r2SCAN+rVV10 gives Cd4SeS3 in R3m a root mean square atomic displacement (Cd, ∥ c, 298 K) of 0.144 Å, a √⟨u_⊥c²⟩ of Cd at 298 K of 0.145 Å, a root mean square atomic displacement (Se, ∥ c, 298 K) of 0.130 Å, a √⟨u_⊥c²⟩ of Se at 298 K of 0.139 Å, a root mean square atomic displacement (S, ∥ c, 298 K) of 0.128 Å and a √⟨u_⊥c²⟩ of S at 298 K of 0.126 Å.
DFT (r2SCAN) predicts that ZnMoO4 in P2_1/c has an rms displacement of O along the a axis at 298 K of 0.130 Å, an O rms displacement from equilibrium along b, ⟨u_b²⟩^(1/2), at 298 K of 0.122 Å and a root mean square atomic displacement (O, ∥ c, 298 K) of 0.141 Å.
DFT (r2SCAN) predicts that KLaPdO3 in C2/m has an rms displacement of Pd along the a axis at 298 K of 0.064 Å, a Pd rms displacement from equilibrium along b, ⟨u_b²⟩^(1/2), at 298 K of 0.058 Å, a root mean square atomic displacement (Pd, ∥ c, 298 K) of 0.085 Å, an rms displacement of O along the a axis at 298 K of 0.089 Å, an O rms displacement from equilibrium along b, ⟨u_b²⟩^(1/2), at 298 K of 0.084 Å and a root mean square atomic displacement (O, ∥ c, 298 K) of 0.112 Å.
DFT (r2SCAN) gives MgMnIn4S8 in R3m a root mean square atomic displacement (S, ∥ c, 298 K) of 0.099 Å and a √⟨u_⊥c²⟩ of S at 298 K of 0.102 Å.
r2SCAN+U gives clinopyroxene CaNiGe2O6 an rms displacement of Ge along the a axis at 298 K of 0.062 Å, a Ge rms displacement from equilibrium along b, ⟨u_b²⟩^(1/2), at 298 K of 0.069 Å, a root mean square atomic displacement (Ge, ∥ c, 298 K) of 0.067 Å, an rms displacement of O along the a axis at 298 K of 0.082 Å, an O rms displacement from equilibrium along b, ⟨u_b²⟩^(1/2), at 298 K of 0.088 Å and a root mean square atomic displacement (O, ∥ c, 298 K) of 0.083 Å.
DFT (r2SCAN) gives SrLaMgRuO6 in Pc an rms displacement of O along the a axis at 298 K of 0.083 Å, an O rms displacement from equilibrium along b, ⟨u_b²⟩^(1/2), at 298 K of 0.087 Å and a root mean square atomic displacement (O, ∥ c, 298 K) of 0.085 Å.
DFT (r2SCAN) gives BaSrSiO4 in P212121 an rms displacement of Ba along the a axis at 298 K of 0.085 Å, a Ba rms displacement from equilibrium along b, ⟨u_b²⟩^(1/2), at 298 K of 0.078 Å, a root mean square atomic displacement (Ba, ∥ c, 298 K) of 0.089 Å, an rms displacement of Sr along the a axis at 298 K of 0.088 Å, a Sr rms displacement from equilibrium along b, ⟨u_b²⟩^(1/2), at 298 K of 0.077 Å and a root mean square atomic displacement (Sr, ∥ c, 298 K) of 0.079 Å.
r2SCAN+U gives LaUO2Cl2 in P4mm a root mean square atomic displacement (La, ∥ c, 298 K) of 0.080 Å, a √⟨u_⊥c²⟩ of La at 298 K of 0.075 Å, a root mean square atomic displacement (U, ∥ c, 298 K) of 0.076 Å, a √⟨u_⊥c²⟩ of U at 298 K of 0.078 Å, a root mean square atomic displacement (O, ∥ c, 298 K) of 0.094 Å and a √⟨u_⊥c²⟩ of O at 298 K of 0.089 Å.
r2SCAN+rVV10 predicts that CrH2C4PO4 in Cmce has an rms displacement of Cr along the a axis at 298 K of 0.123 Å, a Cr rms displacement from equilibrium along b, ⟨u_b²⟩^(1/2), at 298 K of 0.133 Å, a root mean square atomic displacement (Cr, ∥ c, 298 K) of 0.132 Å, an rms displacement of H along the a axis at 298 K of 0.245 Å, a H rms displacement from equilibrium along b, ⟨u_b²⟩^(1/2), at 298 K of 0.203 Å and a root mean square atomic displacement (H, ∥ c, 298 K) of 0.231 Å.
r2SCAN+rVV10 gives LiHgPO4 in P-42_1m a root mean square atomic displacement (O, ∥ c, 298 K) of 0.110 Å and a √⟨u_⊥c²⟩ of O at 298 K of 0.112 Å.
DFT (r2SCAN) gives ScUS3 in Cmcm an rms displacement of S along the a axis at 298 K of 0.079 Å, a S rms displacement from equilibrium along b, ⟨u_b²⟩^(1/2), at 298 K of 0.084 Å and a root mean square atomic displacement (S, ∥ c, 298 K) of 0.086 Å.
DFT (r2SCAN) gives Ba2Y2O5 in C2/m an rms displacement of Ba along the a axis at 298 K of 0.081 Å, a Ba rms displacement from equilibrium along b, ⟨u_b²⟩^(1/2), at 298 K of 0.084 Å, a root mean square atomic displacement (Ba, ∥ c, 298 K) of 0.089 Å, an rms displacement of Y along the a axis at 298 K of 0.072 Å, an Y rms displacement from equilibrium along b, ⟨u_b²⟩^(1/2), at 298 K of 0.067 Å and a root mean square atomic displacement (Y, ∥ c, 298 K) of 0.074 Å.
r2SCAN+U gives FeVF6 in R-3 a root mean square atomic displacement (Fe, ∥ c, 298 K) of 0.076 Å, a √⟨u_⊥c²⟩ of Fe at 298 K of 0.080 Å, a root mean square atomic displacement (V, ∥ c, 298 K) of 0.073 Å, a √⟨u_⊥c²⟩ of V at 298 K of 0.076 Å, a root mean square atomic displacement (F, ∥ c, 298 K) of 0.111 Å and a √⟨u_⊥c²⟩ of F at 298 K of 0.108 Å.
r2SCAN+rVV10 gives ZnSnSbAs in Cc an rms displacement of Sb along the a axis at 298 K of 0.103 Å, a Sb rms displacement from equilibrium along b, ⟨u_b²⟩^(1/2), at 298 K of 0.104 Å, a root mean square atomic displacement (Sb, ∥ c, 298 K) of 0.106 Å, an rms displacement of As along the a axis at 298 K of 0.102 Å, an As rms displacement from equilibrium along b, ⟨u_b²⟩^(1/2), at 298 K of 0.104 Å and a root mean square atomic displacement (As, ∥ c, 298 K) of 0.102 Å.
DFT (r2SCAN) predicts that AuRhO2 in P6_3/mmc has a root mean square atomic displacement (Au, ∥ c, 298 K) of 0.062 Å, a √⟨u_⊥c²⟩ of Au at 298 K of 0.085 Å, a root mean square atomic displacement (Rh, ∥ c, 298 K) of 0.058 Å, a √⟨u_⊥c²⟩ of Rh at 298 K of 0.054 Å, a root mean square atomic displacement (O, ∥ c, 298 K) of 0.067 Å and a √⟨u_⊥c²⟩ of O at 298 K of 0.070 Å.
DFT (r2SCAN) gives TlP5 in Pmc2_1 an rms displacement of Tl along the a axis at 298 K of 0.307 Å, a Tl rms displacement from equilibrium along b, ⟨u_b²⟩^(1/2), at 298 K of 0.150 Å, a root mean square atomic displacement (Tl, ∥ c, 298 K) of 0.169 Å, an rms displacement of P along the a axis at 298 K of 0.104 Å, a P rms displacement from equilibrium along b, ⟨u_b²⟩^(1/2), at 298 K of 0.134 Å and a root mean square atomic displacement (P, ∥ c, 298 K) of 0.115 Å.
DFT (r2SCAN) gives La2ScAlS6 in P2_1/c an rms displacement of Al along the a axis at 298 K of 0.094 Å, an Al rms displacement from equilibrium along b, ⟨u_b²⟩^(1/2), at 298 K of 0.097 Å, a root mean square atomic displacement (Al, ∥ c, 298 K) of 0.087 Å, an rms displacement of S along the a axis at 298 K of 0.096 Å, a S rms displacement from equilibrium along b, ⟨u_b²⟩^(1/2), at 298 K of 0.091 Å and a root mean square atomic displacement (S, ∥ c, 298 K) of 0.091 Å.
r2SCAN+U gives BaMnO2Br in Cmcm an rms displacement of Ba along the a axis at 298 K of 0.092 Å, a Ba rms displacement from equilibrium along b, ⟨u_b²⟩^(1/2), at 298 K of 0.116 Å, a root mean square atomic displacement (Ba, ∥ c, 298 K) of 0.102 Å, an rms displacement of Mn along the a axis at 298 K of 0.079 Å, a Mn rms displacement from equilibrium along b, ⟨u_b²⟩^(1/2), at 298 K of 0.141 Å and a root mean square atomic displacement (Mn, ∥ c, 298 K) of 0.074 Å.
DFT (r2SCAN) gives CaCuO2 in Cmcm an rms displacement of Ca along the a axis at 298 K of 0.087 Å, a Ca rms displacement from equilibrium along b, ⟨u_b²⟩^(1/2), at 298 K of 0.071 Å, a root mean square atomic displacement (Ca, ∥ c, 298 K) of 0.087 Å, an rms displacement of Cu along the a axis at 298 K of 0.104 Å, a Cu rms displacement from equilibrium along b, ⟨u_b²⟩^(1/2), at 298 K of 0.062 Å and a root mean square atomic displacement (Cu, ∥ c, 298 K) of 0.059 Å.
r2SCAN+rVV10 gives Sr4SnS5 in I4 a root mean square atomic displacement (Sr, ∥ c, 298 K) of 0.097 Å, a √⟨u_⊥c²⟩ of Sr at 298 K of 0.098 Å, a root mean square atomic displacement (Sn, ∥ c, 298 K) of 0.100 Å, a √⟨u_⊥c²⟩ of Sn at 298 K of 0.137 Å, a root mean square atomic displacement (S, ∥ c, 298 K) of 0.100 Å and a √⟨u_⊥c²⟩ of S at 298 K of 0.104 Å.
r2SCAN+rVV10 predicts that Ag2HgSnS4 in I-42m has a root mean square atomic displacement (Ag, ∥ c, 298 K) of 0.224 Å, a √⟨u_⊥c²⟩ of Ag at 298 K of 0.234 Å, a root mean square atomic displacement (Hg, ∥ c, 298 K) of 0.215 Å, a √⟨u_⊥c²⟩ of Hg at 298 K of 0.179 Å, a root mean square atomic displacement (Sn, ∥ c, 298 K) of 0.128 Å and a √⟨u_⊥c²⟩ of Sn at 298 K of 0.113 Å.
r2SCAN+rVV10 predicts that BaSrMgAs2 in Cmc2_1 has an rms displacement of Ba along the a axis at 298 K of 0.104 Å, a Ba rms displacement from equilibrium along b, ⟨u_b²⟩^(1/2), at 298 K of 0.103 Å, a root mean square atomic displacement (Ba, ∥ c, 298 K) of 0.132 Å, an rms displacement of Sr along the a axis at 298 K of 0.096 Å, a Sr rms displacement from equilibrium along b, ⟨u_b²⟩^(1/2), at 298 K of 0.114 Å and a root mean square atomic displacement (Sr, ∥ c, 298 K) of 0.093 Å.
DFT (r2SCAN) predicts that RbC2O2 in C2/m has an rms displacement of O along the a axis at 298 K of 0.187 Å, an O rms displacement from equilibrium along b, ⟨u_b²⟩^(1/2), at 298 K of 0.139 Å and a root mean square atomic displacement (O, ∥ c, 298 K) of 0.178 Å.
DFT (r2SCAN) gives MgPd2PtO6 in Cmmm an rms displacement of Mg along the a axis at 298 K of 0.118 Å, a Mg rms displacement from equilibrium along b, ⟨u_b²⟩^(1/2), at 298 K of 0.086 Å, a root mean square atomic displacement (Mg, ∥ c, 298 K) of 0.073 Å, an rms displacement of Pd along the a axis at 298 K of 0.051 Å, a Pd rms displacement from equilibrium along b, ⟨u_b²⟩^(1/2), at 298 K of 0.053 Å and a root mean square atomic displacement (Pd, ∥ c, 298 K) of 0.054 Å.
r2SCAN+rVV10 gives Cs2PdI2Cl4 in I4/mmm a root mean square atomic displacement (Cs, ∥ c, 298 K) of 0.157 Å, a √⟨u_⊥c²⟩ of Cs at 298 K of 0.172 Å, a root mean square atomic displacement (Pd, ∥ c, 298 K) of 0.111 Å, a √⟨u_⊥c²⟩ of Pd at 298 K of 0.120 Å, a root mean square atomic displacement (I, ∥ c, 298 K) of 0.125 Å and a √⟨u_⊥c²⟩ of I at 298 K of 0.154 Å.
r2SCAN+rVV10 predicts that Ag4TiTe4 in I-42m has a root mean square atomic displacement (Ag, ∥ c, 298 K) of 0.177 Å, a √⟨u_⊥c²⟩ of Ag at 298 K of 0.177 Å, a root mean square atomic displacement (Ti, ∥ c, 298 K) of 0.110 Å, a √⟨u_⊥c²⟩ of Ti at 298 K of 0.107 Å, a root mean square atomic displacement (Te, ∥ c, 298 K) of 0.154 Å and a √⟨u_⊥c²⟩ of Te at 298 K of 0.148 Å.
DFT (r2SCAN) gives LaCuTeS in P21/c an rms displacement of La along the a axis at 298 K of 0.094 Å, a La rms displacement from equilibrium along b, ⟨u_b²⟩^(1/2), at 298 K of 0.083 Å, a root mean square atomic displacement (La, ∥ c, 298 K) of 0.093 Å, an rms displacement of Cu along the a axis at 298 K of 0.113 Å, a Cu rms displacement from equilibrium along b, ⟨u_b²⟩^(1/2), at 298 K of 0.126 Å and a root mean square atomic displacement (Cu, ∥ c, 298 K) of 0.116 Å.
r2SCAN+rVV10 gives Cu3TaTe3Se in R3m a root mean square atomic displacement (Se, ∥ c, 298 K) of 0.094 Å and a √⟨u_⊥c²⟩ of Se at 298 K of 0.106 Å.
DFT (r2SCAN) predicts that Na2LiAlP2 in Cmce has an rms displacement of Al along the a axis at 298 K of 0.083 Å, an Al rms displacement from equilibrium along b, ⟨u_b²⟩^(1/2), at 298 K of 0.092 Å, a root mean square atomic displacement (Al, ∥ c, 298 K) of 0.085 Å, an rms displacement of P along the a axis at 298 K of 0.087 Å, a P rms displacement from equilibrium along b, ⟨u_b²⟩^(1/2), at 298 K of 0.092 Å and a root mean square atomic displacement (P, ∥ c, 298 K) of 0.090 Å.
r2SCAN+rVV10 gives SCl2 in P2_12_12_1 an rms displacement of S along the a axis at 298 K of 0.178 Å, a S rms displacement from equilibrium along b, ⟨u_b²⟩^(1/2), at 298 K of 0.166 Å, a root mean square atomic displacement (S, ∥ c, 298 K) of 0.177 Å, an rms displacement of Cl along the a axis at 298 K of 0.214 Å, a Cl rms displacement from equilibrium along b, ⟨u_b²⟩^(1/2), at 298 K of 0.176 Å and a root mean square atomic displacement (Cl, ∥ c, 298 K) of 0.182 Å.
DFT (r2SCAN) predicts that Er3CrS6 in Pnnm has an rms displacement of Er along the a axis at 298 K of 0.082 Å, an Er rms displacement from equilibrium along b, ⟨u_b²⟩^(1/2), at 298 K of 0.081 Å, a root mean square atomic displacement (Er, ∥ c, 298 K) of 0.068 Å, an rms displacement of Cr along the a axis at 298 K of 0.073 Å, a Cr rms displacement from equilibrium along b, ⟨u_b²⟩^(1/2), at 298 K of 0.071 Å and a root mean square atomic displacement (Cr, ∥ c, 298 K) of 0.073 Å.
DFT (r2SCAN) gives Sr2NdBiO6 in P2_1/c an rms displacement of Bi along the a axis at 298 K of 0.059 Å, a Bi rms displacement from equilibrium along b, ⟨u_b²⟩^(1/2), at 298 K of 0.057 Å, a root mean square atomic displacement (Bi, ∥ c, 298 K) of 0.058 Å, an rms displacement of O along the a axis at 298 K of 0.098 Å, an O rms displacement from equilibrium along b, ⟨u_b²⟩^(1/2), at 298 K of 0.098 Å and a root mean square atomic displacement (O, ∥ c, 298 K) of 0.102 Å.